Computed values

P2H4I3 (C2/c) was studied in r2SCAN+rVV10, where its reflectance (450 nm) equals 24 %, its reflectance (550 nm) equals 36 %, its reflectance (633 nm) equals 38 % and its reflectance (650 nm) equals 38 %.
Within DFT (r2SCAN), Ta4Nb3Ru (P4/mmm) is found to have a reflectance (450 nm) of 51 %, a reflectance (550 nm) of 60 %, a reflectance (633 nm) of 62 % and a reflectance (650 nm) of 64 %.
Within DFT (r2SCAN), Ca2NiPt2 (Immm) is found to have a reflectance (450 nm) of 48 %, a reflectance (550 nm) of 49 %, a reflectance (633 nm) of 50 % and a reflectance (650 nm) of 50 %.
Within DFT (r2SCAN), La3NiRh6Pt2 (R-3m) is found to have a reflectance (450 nm) of 56 %, a reflectance (550 nm) of 60 %, a reflectance (633 nm) of 63 % and a reflectance (650 nm) of 64 %.
PdSb2 (Pa-3) was studied in DFT (r2SCAN), where its reflectance (450 nm) equals 64 %, its reflectance (550 nm) equals 63 %, its reflectance (633 nm) equals 64 % and its reflectance (650 nm) equals 63 %.
Within DFT (r2SCAN), Ni5Al2 (Cccm) is found to have a reflectance (450 nm) of 55 %, a reflectance (550 nm) of 61 %, a reflectance (633 nm) of 65 % and a reflectance (650 nm) of 65 %.
V2InC (R-3m) was studied in DFT (r2SCAN), where its reflectance (450 nm) equals 53 %, its reflectance (550 nm) equals 53 %, its reflectance (633 nm) equals 53 % and its reflectance (650 nm) equals 53 %.
Sc3RuRh2Ga3 (P-62m) was studied in DFT (r2SCAN), where its reflectance (450 nm) equals 48 %, its reflectance (550 nm) equals 45 %, its reflectance (633 nm) equals 44 % and its reflectance (650 nm) equals 44 %.
Within DFT (r2SCAN), TiTaNb4 (C2/m) is found to have a reflectance (450 nm) of 53 %, a reflectance (550 nm) of 50 %, a reflectance (633 nm) of 55 % and a reflectance (650 nm) of 58 %.
Within r2SCAN+rVV10, Cu2GeTe2 (C2/c) is found to have a reflectance (450 nm) of 49 %, a reflectance (550 nm) of 52 %, a reflectance (633 nm) of 54 % and a reflectance (650 nm) of 53 %.
Ba3Ga2Sb4 (C2/m) was studied in r2SCAN+rVV10, where its reflectance (450 nm) equals 43 %, its reflectance (550 nm) equals 40 %, its reflectance (633 nm) equals 41 % and its reflectance (650 nm) equals 41 %.
Ta4NbCr (P4/mmm) was studied in DFT (r2SCAN), where its reflectance (450 nm) equals 52 %, its reflectance (550 nm) equals 52 %, its reflectance (633 nm) equals 51 % and its reflectance (650 nm) equals 52 %.